## β-acetonitrile (C₂H₃N)
rVV10 results
remark: doubtful
hole mass (harmonic mean over directions): 1.752 m_e

## SiAs₂O₇ (#176)
r2SCAN results
hole mass (harmonic mean over directions): 2.877 m_e

## Cd₅ZnS₃Se₃ (#156), -2.25% biaxial strain in the (10-10) plane
AM05 results
hole mass (harmonic mean over directions): 0.287 m_e

## LaAgF₄ (#123)
WC results
remark: doubtful
hole mass (harmonic mean over directions): 6.464 m_e

## SrTlO₆Br (#149)
MN15-L results
remark: doubtful
hole mass (harmonic mean over directions): 8.082 m_e

## MgCdZn4Se6 (P3m1), -2.25% uniaxial strain along [1-100]
GLLB-SC results
hole mass (harmonic mean over directions): 0.450 m_e

## Si₃H₁₂AlN (#160)
mTASK results
remark: doubtful
hole mass (harmonic mean over directions): 3.370 m_e

## C₄H₇BrINTe₂ (#9), at 9 GPa
LDA results
hole mass (harmonic mean over directions): 1.455 m_e

## HfSnPt₂S₈ (#12)
r2SCAN results
remark: doubtful
hole mass (harmonic mean over directions): 0.878 m_e

## Hf2SnSiO8 (P2/m)
TPSS results
hole mass (harmonic mean over directions): 1.850 m_e

## Si₂H₇NS (#9), +0.75% biaxial strain in the (001) plane
SCAN results
remark: doubtful
hole mass (harmonic mean over directions): 1.844 m_e

## Al₂SnSe (#122)
WC results
remark: doubtful
hole mass (harmonic mean over directions): 0.482 m_e